Simulation summary

MgZn2O3 in P63mc, #186, (10-10) facet | DFT (r2SCAN) (remark: on (10−10), nearest to O and Zn) | r2SCAN H2(g) dissociative chemisorption barrier 0.05 eV | ΔE‡_diss(H2*, r²SCAN) 0.28 eV | TS energy for H2 bond scission calculated with the r2SCAN meta-GGA 0.05 eV